Within CCSD(T)//ωB97X-D3(BJ), the gas-phase dissociative ionization e⁻ + TiF(NMe2) → TiF + NMe2⁺ + 2 e⁻ (remark: not checked against measurements; a ground state's spin is unsure; the ion is taken intact, though it has a lower isomer) is found to have a thermochemical threshold energy at 0 K of 12.73 eV. A C atom (in C4H11HfN2; bonded to 3 H and N; one of 3 alike) of the adsorbed product of the step O-Hf(NMe2)3* → O-Hf(NMe2)(NMeCH2)* + HNMe2 (earlier: Hf(NMe2)4 binds at O-H and loses NMe2 as HNMe2) on hydroxylated monoclinic HfO2(-111), with 2.3 terminal OH and 2.3 bridging OH per nm² (coverage 0.76 per nm²) was studied in r2SCAN+rVV10 (remark: the product may have lower forms), where its shortest bond length C-H equals 1.09 Å, its longest bond length C-H equals 1.10 Å, its bond length C-N equals 1.48 Å and its height above the adsorbate-free surface's top heavy atom equals 1.3 Å. Within r2SCAN+rVV10, polar orthorhombic (Pca21) Hf0.5Zr0.5O2 with Ti on 6.25% of the cation sites ((001) film at -3% biaxial strain, one quasi-random Hf15Zr15Ti2O64 cell) is found to have a density of 8.408 g/cm³ and an effective polar phonon frequency of 330 cm-1. A self-supporting film (orientation (111), thickness 1.84 nm) of cobalt disilicide (Fm-3m, cubic) (18 atomic layers, both faces Si-terminated and cut 0.77 Å above the next Co layer, with 8.2 F atoms/nm² adsorbed in an ordered layer on the top face) was studied in RPBE on rescaled r2SCAN geometries (remark: not checked against measurements; partly reconstructed from the ideal cut), where its adsorption energy per F atom (against ½ F2, negative if bound, without zero-point energy) equals -3.84 eV. An inhibitor layer of acetic acid (bound by AcOH + OH* → C2H3O2* + H2O) on a-TiO2 slab with 4.1 surface OH per nm² (1.46 nm² cell, 0.7 molecules per nm²) was studied in r2SCAN+rVV10 (remark: one patch of a glass that a learned potential made), where its mean length of the O-Ti bonds to the surface equals 2.02 Å, its mean Bader charge of a molecule's largest adsorbed fragment equals -0.62 e and its change in the cell's dipole moment from the uninhibited surface (positive if its positive end points outward) equals 0.30 e Å. Within ωB97X-D3(BJ), the gas-phase protolysis Si(CH3)4 + HCOOH → Si(CH3)3(OCHO) + CH4 is found to have a Si-O distance (new bond in the first product) of 1.72 Å, a Si-O Mayer bond order (new bond in the first product) of 0.98, a Hirshfeld charge on the Si in the first product of 0.45 e, a H-C distance (new bond in the second product) of 1.10 Å and a H-C Mayer bond order (new bond in the second product) of 1.00. AlH(CH3)Br(a) → AlHBr(a) + CH3(a) at the Al-terminated Al3Ta(110) surface was studied in harmonic transition-state theory on RPBE//rev-vdW-DF2, where its log10 of the forward rate constant in s⁻¹ (200 °C) equals 7.1, its log10 of the forward rate constant in s⁻¹ (300 °C) equals 8.1, its log10 of the forward rate constant in s⁻¹ (400 °C) equals 8.8, its log10 of the backward rate constant in s⁻¹ (300 °C, per site at unit coverages) equals 12.5 and its log10 of the reaction probability per collision from the gas (300 °C) equals 0.0. B trapped at a vacancy of Si in WSi2 (I4/mmm) was studied in RPBE on rescaled r2SCAN geometries (remark: not checked against measurements), where its log10 of the vacancies per host atom needed to trap half of the B (100 °C) equals -42.9, its log10 of the vacancies per host atom needed to trap half of the B (400 °C) equals -24.2 and its log10 of the vacancies per host atom needed to trap half of the B (800 °C) equals -15.6. the oxidative-addition pathway from Ir(acac)(CO)2 + SiH4 to IrH(SiH3)(acac)(CO)2 in the gas phase (acac: acetylacetonate) was studied in transition-state theory with Eckart tunneling on PBE0-D3(BJ)//ωB97X-D3(BJ) (remark: the same calculation in ωB97M-V missed its lab check on rates; may be far slower at low pressure), where its log10 of the rate constant in cm³ molecule⁻¹ s⁻¹ (100 °C, high-pressure limit) equals -20.8, its log10 of the rate constant in cm³ molecule⁻¹ s⁻¹ (200 °C, high-pressure limit) equals -19.2, its log10 of the rate constant in cm³ molecule⁻¹ s⁻¹ (300 °C, high-pressure limit) equals -18.1 and its log10 of the rate constant in cm³ molecule⁻¹ s⁻¹ (400 °C, high-pressure limit) equals -17.3. Within ωB97M-V//r2SCAN+rVV10, the etch step (*Si)3SiH + H2O(g) + H2O(g) → (*Si)2SiH(OH) + *SiH + H2O(g) (H2O breaking the Si-Si back bond, with a second H2O as the proton's relay) on Si(111) with one H bonded to every outermost Si atom (1.15 nm² cell) (remark: r2SCAN+rVV10 missed its lab check on barriers) is found to have an activation barrier (from the adsorbed state) of 2.53 eV, a transition-state energy (relative to the separated reactants) of 2.05 eV and a reverse barrier (from the adsorbed products) of 2.35 eV. A Ga atom (bonded to 5 O; 3.86 Å from the defect) at interstitial H (charge -1; as H on metal; nearest metals Ga at 1.5 Å, Ga at 2.7 Å, Ga at 2.9 Å, Ga at 3.1 Å and Ga at 3.4 Å) in Ga2O3 with an amorphous structure was studied in r2SCAN meta-GGA (remark: not checked against measurements; a learned potential made the glass; usually not the lowest form at this charge; without the cell's charged background, about 0.2 eV higher per unit of positive charge; with the core hole its sign may differ), where its initial-state Ga 1s binding-energy shift (relative to its element's mean in the defect-free film) equals -0.34 eV and its initial-state Ga 1s binding-energy shift (relative to the same atom without the defect) equals -0.14 eV. the gas-phase DEA channel BH2(OH2) + e⁻ → BH2⁻ + H2O was studied in B2GP-PLYP-D3(BJ)//ωB97X-D3(BJ) (remark: not checked against measurements; a ground state's spin is unsure; the neutral has a lower form), where its thermochemical threshold energy at 0 K equals 0.36 eV. Within optB88-vdW//rev-vdW-DF2, CH3O adsorbed on N/Ti-terminated TiN(100) (remark: the same calculation in rev-vdW-DF2 missed its lab check) is found to have a formation energy (against CH4(g), H2O(g) and H2(g)) of -0.19 eV. The Ti_Ru-C_i pair in elemental ruthenium (P63/mmc, hexagonal) (96-site supercell) was studied in r2SCAN meta-GGA (remark: not checked against measurements; only an order of magnitude, with no vibrational entropy), where its log10 of the equilibrium pairing constant (the pairs' concentration over the product of the lone atoms', all per host atom, in dilute solution at 100 °C) equals 7.5 and its log10 of the equilibrium pairing constant (the pairs' concentration over the product of the lone atoms', all per host atom, in dilute solution at 400 °C) equals 4.5. Within r2SCAN meta-GGA, an ordered alloy formed by replacing 1 out of every 6 Ga atoms with In in gallium mononitride (P63mc, hexagonal) (wurtzite structure, neutral Ga5InN6 cell of symmetry P31m, in tension along [0001], other stresses relaxed) is found to have a transverse strain (perpendicular to the load and to [2-1-10], at 1% tensile strain) of -0.2 %, a transverse strain (perpendicular to the load and to [2-1-10], at 2.5% tensile strain) of -0.5 %, a transverse strain (perpendicular to the load and to [2-1-10], at 5% tensile strain) of -0.9 %, a transverse strain (perpendicular to the load and to [2-1-10], at 7.5% tensile strain) of -1.2 %, a transverse strain (perpendicular to the load and to [2-1-10], at 10% tensile strain) of -1.4 % and a transverse strain (perpendicular to the load and to [2-1-10], at 12.5% tensile strain) of -1.5 %. Within r2SCAN+rVV10, a short-circuited SrRuO3/KNbO3/SrRuO3 (001) capacitor with a tetragonal P4mm film and RuO2-terminated electrodes (17 cation planes thick, ending in KO, cubic perovskite SrRuO3 strained to fit the film, abrupt single-domain model, at the interface that the polarization points away from) (remark: not checked against measurements) is found to have an areal density of contacts from the film's K to the electrode's Ru of 25.4 per nm², a shortest length of contacts from the film's K to the electrode's Ru of 3.39 Å, a mean length of contacts from the film's K to the electrode's Ru of 3.39 Å, an areal density of contacts from the film's K to the electrode's Sr of 6.3 per nm², a shortest length of contacts from the film's K to the electrode's Sr of 3.81 Å and a mean length of contacts from the film's K to the electrode's Sr of 3.81 Å. Within LAK on r2SCAN geometries, an O atom (bonded to 1 In, 1 Ga and 2 Zn; to 1 In, 1 Ga and 1 Zn without the defect; 3.08 Å from the defect) at an O vacancy (charge 0; the missing O was bonded to 1 In and 2 Ga; nearest metals Ga at 1.5 Å, Ga at 1.6 Å, In at 2.7 Å, Zn at 3.3 Å and In at 3.5 Å) in amorphous mixed oxide of indium, gallium and zinc in the atomic proportions 1:3:2 (remark: such values missed their lab check; a learned potential made the glass) is found to have a quadrupole coupling C_Q of ¹⁷O of -2.82 MHz. Within ωB97X-D3(BJ), the transition state for SiCl3(CH2CH2CH3) + Si(NH2)(OSiH3)3 → SiCl2(NH2)(CH2CH2CH3) + SiCl(OSiH3)3 in the gas phase (singlet path, step 2 of 2; second reactant: a molecular model of an amino group on oxide; surface modeled: silicon oxynitride) is found to have a Si-Cl distance (bond that the reaction forms) of 2.67 Å and a Si-Cl Mayer bond order (bond that the reaction forms) of 0.41. A hydrogen–carbon defect pair (H_i–C_B) in boron nitride (F-43m, cubic) (charge 0, atom: N with 1 C at 1.48 Å and 3 B at 1.53 to 1.60 Å, 1.5 Å from the defect) was studied in PBEsol ΔSCF on r2SCAN geometries (remark: such values missed their lab check), where its core-level N 1s binding-energy shift (relative to the perfect crystal) equals 0.91 eV. P63mc 4H-SiC with 2.78% Al occupancy of the C sublattice (1.3×10²¹ cm⁻³) (periodic array of neutral dopants, site beside 4 Si (quasi-cubic), at the undoped r2SCAN lattice, site symmetry 3m, no spin-orbit coupling) was studied in TASK on r2SCAN geometries (remark: not checked against measurements; another form is close in energy, and other methods may prefer it), where its shift of the valence band edge on doping (aligned at the host's cores) equals -0.170 eV, its spectral weight kept by the valence band edge equals 78 %, its share of the valence band edge on Al equals 0.5 %, its spin splitting of the valence band edge (minority minus majority) equals 0.017 eV, its shift of the conduction band edge on doping (aligned at the host's cores) equals 0.082 eV and its spectral weight kept by the conduction band edge equals 93 %. One Kr atom in low-density a-SiO2 (at one cell's lowest site, centred 3.5 Å from the nearest atom of the undisturbed glass, closest contact Kr to O 3.50 Å) was studied in r2SCAN on r2SCAN+rVV10 geometries (remark: not checked against measurements; the glass is a bond-switching model), where its solution energy (from the free gas, negative if bound) equals -0.12 eV. Within transition-state theory on optB88-vdW//r2SCAN+rVV10, the reaction O-H* + HfCl4 → O-HfCl3* + HCl at a full inhibitor layer of acetic acid (bound by AcOH + OH* → C2H3O2* + H2O; 3.4 per nm²) on amorphous WO3, OH coverage 4.1 nm⁻² (native WOx model) (1.46 nm² cell, gas at 10 Pa) (remark: not checked against measurements; from a constrained structure, not a true saddle; one patch of a glass that a learned potential made; with estimated vibrations) is found to have a Arrhenius activation energy of the reaction from the adsorbed state (250 °C) of 1.60 eV, a log10 of the rate constant of the reaction from the adsorbed state in s⁻¹ (250 °C) of -1.8, a log10 of the reverse rate constant in s⁻¹ (250 °C) of 3.1 and a log10 of the reaction probability per collision (250 °C) of -6.9. gaseous W(OMe)2⁺ (cation of: dimethoxotungsten) was studied in ωB97M-V//ωB97X-D3(BJ), where its ground-state spin multiplicity equals 4. A Zn atom (bonded to 4 O; 2.91 Å from the defect) at an O vacancy holding one H (charge -1; as H on metal; the missing O was bonded to 1 Ga and 2 Zn; nearest metals Zn at 1.9 Å, Ga at 2.0 Å, Zn at 2.1 Å, Ga at 2.6 Å and Zn at 2.9 Å) in amorphous InGaZnO4 was studied in HSE06 on r2SCAN geometries (remark: such values missed their lab check; a learned potential made the glass; metals trap two of the electrons, and in HSE06 such forms are almost never as stable as charge +1; includes a lasting rearrangement of the glass), where its quadrupole coupling C_Q of ⁶⁷Zn equals -9.4 MHz.